Computed values

DD-RSH-CAM gives a Te interstitial (Te_i) in Ba2OTe (P4/nmm) (remark: further charges may be stable) a transition level above valence band (+2/+1) of 0.80 eV, a transition level below conduction band (+2/+1) of 2.40 eV, a transition level above valence band (+1/0) of 0.99 eV, a transition level below conduction band (+1/0) of 2.21 eV, a transition level above valence band (0/-2) of 2.74 eV and a transition level below conduction band (0/-2) of 0.46 eV. DFT (r2SCAN) gives a pair made of a La-for-Hf substitution and a W-for-Hf substitution (La_Hf–W_Hf) in baddeleyite-type HfO2 a lowest energy found relative to the nearest pair (charge +1, 4.54 Å apart) of 0.45 eV. PBE0 predicts that Ta on Hf's site next to a vacancy of Zr in HfZrO4 (Pc) (an ordered alloy) (remark: Ta_Hf–v_Zr(+1) can rearrange into a lower defect; the host may rearrange around Ta_Hf–v_Zr(+1); the host may rearrange around Ta_Hf–v_Zr(0); Ta_Hf–v_Zr can rearrange into a lower defect) has a transition level above valence band (+1/0) of 1.71 eV. r2SCAN+rVV10 gives the (201) surface of Al4(P2S6)3 (C2) (ending in 2 S (out of 3 S) over P, 3 S, Al, S (out of 3 S) and P) a surface energy of 0.36 J/m2. r2SCAN with HSE06 band edges predicts that Zr on La's site in LaSeF (P63/mmc) (in the growth that favours it most) (remark: further charges may be stable) has a formation energy with Fermi level in mid gap of 0.90 eV. DFT (r2SCAN) predicts that a (1 0 0) slab of Sr2CuF6 (Cmce) (top layer a half-occupied layer of Cu, then 2 F, from the bulk band edges) has an electron affinity of 5.30 eV. hybrid DFT (HSE06) predicts that a (01-11) slab of La2CF2 (P-3m1) (top layer F, then La, from the bulk band edges) has an ionization energy of 3.53 eV. r2SCAN+rVV10 gives ScI2 (P6_3mc) an exfoliation energy of 14.8 meV/Å², an exfoliation energy of 69 meV/atom, a layer states at Fermi level of 0.62 per eV per atom, a layer work function of 3.32 eV and a layer net moment of 0.62 μB per formula unit.